r2SCAN+rVV10 with HSE06 band edges predicts that the BaTe (100) [Fm-3m]/SrTe (100) [Fm-3m] heterointerface has a valence offset (film less substrate) of 0.0972 eV and a conduction offset (film less substrate) of -0.0569 eV.

r2SCAN+rVV10 with HSE06 band edges predicts that the CaO (100) [Fm-3m]/HfZrO4 (101) [P-1] [baddeleyite (-101)] heterointerface has a valence offset (film less substrate) of 0.314 eV and a conduction offset (film less substrate) of 0.258 eV.

r2SCAN+rVV10 with HSE06 band edges gives the CuAlS2 (110) [I-42d]/Ga2Se3 (010) [Cc] heterointerface a valence offset (film less substrate) of 0.0451 eV and a conduction offset (film less substrate) of 1.12 eV.

r2SCAN+rVV10 with HSE06 band edges predicts that the InSe (0001) [P63/mmc]/MoS2 (0001) [R3m] heterointerface has a valence offset (film less substrate) of 0.0184 eV and a conduction offset (film less substrate) of -0.271 eV.

r2SCAN+rVV10 with HSE06 band edges predicts that the BaZrO3 (110) [Pm-3m]/CuAlS2 (110) [I-42d] heterointerface has a valence offset (film less substrate) of -2.27 eV and a conduction offset (film less substrate) of -0.723 eV.

r2SCAN+rVV10 with HSE06 band edges gives P-31m SrSb2O6(10-11) on I4/mmm Bi2O2Se(112) a valence offset (film less substrate) of -2.62 eV and a conduction offset (film less substrate) of 1.29 eV.

r2SCAN+rVV10 with HSE06 band edges gives the BaI2 (100) [Pnma]/PbSb2O6 (10-12) [P-31m] heterointerface a valence offset (film less substrate) of 1.67 eV and a conduction offset (film less substrate) of 2.35 eV.

r2SCAN+rVV10 with HSE06 band edges gives Pm-3m KZnF3(100) on P-43m Cu3NbSe4(100) a valence offset (film less substrate) of -2.27 eV and a conduction offset (film less substrate) of 1.96 eV.

r2SCAN+rVV10 with HSE06 band edges predicts that the NaCl (100) [Fm-3m]/ZnAl2Te4 (100) [I-4] heterointerface has a valence offset (film less substrate) of -1.42 eV and a conduction offset (film less substrate) of 3.07 eV.

r2SCAN+rVV10 with HSE06 band edges gives the NaF (100) [Fm-3m]/LiO (10-10) [P63/mmc] heterointerface, fit 3 a valence offset (film less substrate) of -3.36 eV and a conduction offset (film less substrate) of 1.12 eV.

r2SCAN+rVV10 with HSE06 band edges predicts that the MgAl2O4 (110) [Fd-3m]/BaTiO3 (11-20) [R3m] heterointerface has a valence offset (film less substrate) of -0.493 eV and a conduction offset (film less substrate) of 3.11 eV.

r2SCAN+rVV10 with HSE06 band edges predicts that the BiOBr (001) [P4/nmm]/Sr2Nb2O7 (010) [Cmc21] heterointerface has a valence offset (film less substrate) of -0.0218 eV and a conduction offset (film less substrate) of -1.28 eV.

r2SCAN+rVV10 with HSE06 band edges gives the SrSe (100) [Fm-3m]/ZrCoBi (100) [F-43m] heterointerface a valence offset (film less substrate) of -1.95 eV and a conduction offset (film less substrate) of -0.308 eV.

r2SCAN+rVV10 with HSE06 band edges gives the Ag2SiS3 (10-1) [P21/c]/HfSiO4 (100) [I41/amd] heterointerface a valence offset (film less substrate) of 3.65 eV and a conduction offset (film less substrate) of -1.13 eV.

r2SCAN+rVV10 with HSE06 band edges predicts that the MgCl2 (0001) [P-3m1]/Er2O2Se (0001) [P-3m1] heterointerface (remark: 4f levels left out) has a valence offset (film less substrate) of -4.70 eV and a conduction offset (film less substrate) of -0.676 eV.

r2SCAN+rVV10 with HSE06 band edges predicts that the MgCl2 (0001) [P-3m1]/Al2O3 (0001) [R-3c] heterointerface has a valence offset (film less substrate) of -1.92 eV and a conduction offset (film less substrate) of -3.12 eV.